Computed values

Task: estimate the DFT (PBEsol) result for the Hf2TiNi2(001) surface (Immm) (4.2 Å thick film).
Answer: surface energy 2.5 J/m²

Q: What does r2SCAN meta-GGA give for the InSn2Te3(11-20) surface (P-3m1) (4.4 Å thick film)?
A: The surface energy is 0.2 J/m².

Q: What does r2SCAN+SOC give for the YAu2Ga2(100) surface (P4/nmm) (6.4 Å thick film) (remark: doubtful: it includes the strain energy of another functional's geometry)?
A: The surface energy is 1.2 J/m².

Q: What does DFT (PBEsol) give for the (010) surface of V2TiO5 (Cmcm) (9.6 Å film)?
A: The surface energy is 1.0 J/m².

Task: estimate the DFT (PBEsol) result for the inverse perovskite Sr3GeO(100) surface (Pnma) (10.6 Å thick film).
Answer: surface energy 0.6 J/m²

Q: What does PET-OMAD-S (machine-learned potential) give for the monoclinic Sr2ScSbO6(010) surface (11.4 Å thick film)?
A: The surface energy is 1.3 J/m².

Q: What does SevenNet-0 (machine-learned potential) give for the (11-20) surface of HgZnSeTe (P3m1) (8.6 Å film)?
A: The surface energy is 0.1 J/m².

Task: estimate the PET-OMAD-S (machine-learned potential) result for the CuCd2InSe4(010) surface (Cm) (6.3 Å thick film).
Answer: surface energy 0.3 J/m²

Task: estimate the DFT-LDA result for the La2NiGa6(110) surface (Fm-3m) (12.5 Å thick film) (remark: doubtful: it includes the strain energy of another functional's geometry).
Answer: surface energy 1.2 J/m²

Task: estimate the DFT (PBEsol) result for the ScZr3In3(0001) surface (P63/m) (4.9 Å thick film).
Answer: surface energy 1.3 J/m²

Q: What does DFT (PBEsol) give for the Hg2Zn3Se4Te(010) surface (R3m) (4.2 Å thick film)?
A: The surface energy is 0.2 J/m².

Task: estimate the DFT (PBEsol) result for the BaMg2AgSi(100) surface (I4mm) (4.5 Å thick film).
Answer: surface energy 0.8 J/m²

Task: estimate the TM result for the YRhNiB2C(100) surface (I-4m2) (7.2 Å thick film) (remark: doubtful: it includes the strain energy of another functional's geometry).
Answer: surface energy 2.6 J/m²

Task: estimate the DFT (PBEsol) result for the CrRh2Co(100) surface (I4/mmm) (3.7 Å thick film) (remark: doubtful).
Answer: surface energy 2.8 J/m²

Q: What does DFT (PBEsol) give for the CaPtGe(100) surface (Imm2) (10.8 Å thick film)?
A: The surface energy is 1.2 J/m².

Task: estimate the HISS+SOC result for the (100) surface of Mg2HfO4 (C2/m) (10.6 Å film) (remark: doubtful: it includes the strain energy of another functional's geometry).
Answer: surface energy 0.8 J/m²

Task: estimate the EAM (force field) result for the FeCo4Pt5(110) surface (Pmmm) (4.3 Å thick film) (remark: doubtful).
Answer: surface energy 2.4 J/m²

Q: What does rev-vdW-DF2 give for the Mg2ZnN2(100) surface (C2/m) (9.3 Å thick film) (remark: doubtful: it includes the strain energy of another functional's geometry)?
A: The surface energy is 1.2 J/m².

Task: estimate the DFT-LDA result for the (11-20) surface of Ga3Al2P3Sb2 (R3m) (4.0 Å film) (remark: doubtful: it includes the strain energy of another functional's geometry).
Answer: surface energy 0.6 J/m²

Task: estimate the BEEF-vdW result for the PdAl3(100) surface (Pnma) (10.1 Å thick film) (remark: doubtful: it includes the strain energy of another functional's geometry).
Answer: surface energy 1.4 J/m²

Q: What does r2SCAN meta-GGA give for the Au3In4Sb2(010) surface (Immm) (4.7 Å thick film)?
A: The surface energy is 0.5 J/m².

Task: estimate the PBEsol+D3(BJ) result for the AgSnBi(10-11) surface (R-3m) (11.5 Å thick film) (remark: doubtful: it includes the strain energy of another functional's geometry).
Answer: surface energy 0.8 J/m²

Q: What does PET-OMAD-S (machine-learned potential) give for the BaAl2Sn2(100) surface (P4/nmm) (7.6 Å thick film)?
A: The surface energy is 0.5 J/m².

Q: What does DFT (PBEsol) give for the (11-20) surface of RbK3Na2As2 (P3m1) (5.3 Å film)?
A: The surface energy is 0.2 J/m².